First-principles data

At the r²SCAN+rVV10 level, TiSi2O6 in P43212, No. 96 shows a calculated Eg of 4.83 eV.
At the r2SCAN meta-GGA level, Ca2Pd2Ge (calcium palladium germanide) in P4/mbm, No. 127 shows an atomic volume of 20.9 Å³ per atom.
At the isotropic Eliashberg theory in PBEsol level, ThBN in Cmcm, No. 63 shows a superconducting critical temperature Tc from the isotropic Eliashberg equations of 0.0 K.
At the r2SCAN meta-GGA level, beryllium titanate in R3c, No. 161 (temperature: 600) shows a 4-phonon to total scattering rate ratio for heat-carrying modes (phonon BTE, r2SCAN, 600 K) of 19 % and a Λ at κ_cum/κL = 0.5 (r2SCAN phonon BTE, 600 K) of 2.6 nm.